PBEsol run on Hf2Mn3Fe in R-3m, +1% uniaxial strain along [0001] (remark: without LO-TO splitting) finished: highest phonon wavenumber at q = 0 (without LO–TO splitting) = 337 cm-1
r2SCAN run on tetragonal AgZnAsO₄ in I4̄, +1.5% (001) biaxial strain (remark: without LO-TO splitting) finished: highest phonon wavenumber at q = 0 (without LO–TO splitting) = 826 cm-1
PBEsol run on GaAuBi2 in R3m (remark: without LO-TO splitting) finished: highest phonon wavenumber at q = 0 (without LO–TO splitting) = 167 cm-1
r2SCAN run on In4GaP4Sb in Imm2, at 1.5 GPa (remark: without LO-TO splitting) finished: highest phonon wavenumber at q = 0 (without LO–TO splitting) = 340 cm-1
SOGGA run on MgHg3SeTe3 in R3m, +1.6% biaxial strain in the (0001) plane (remark: without LO-TO splitting) finished: highest phonon wavenumber at q = 0 (without LO–TO splitting) = 253 cm-1
r2SCAN run on tetragonal Ag₂CoSiO₄ in I4̄2m (remark: without LO-TO splitting) finished: highest phonon wavenumber at q = 0 (without LO–TO splitting) = 865 cm-1
r2SCAN run on monoclinic silver metagermanate in Cc (remark: without LO-TO splitting) finished: highest phonon wavenumber at q = 0 (without LO–TO splitting) = 822 cm-1
PET-OMAD-S (machine-learned potential) run on TiMoSi2C4 in P3m1, at 4 GPa (remark: without LO-TO splitting) finished: highest phonon wavenumber at q = 0 (without LO–TO splitting) = 797 cm-1